Ga₅Al₃Te₃Se₅ [P3m1], P-for-Se substitution (site 5 of 5), sublattice concentration 1/15
functional: r2SCAN+D3(BJ)
calculated largest gap near EF: 0.413 eV
calculated energy gap between occupied and unoccupied states: 0.000 eV

Cd5S3Se2 [Imm2], neutral Se vacancy, 30-atom cell
functional: mBJ
calculated largest gap near EF: 2.187 eV
calculated energy gap between occupied and unoccupied states: 2.187 eV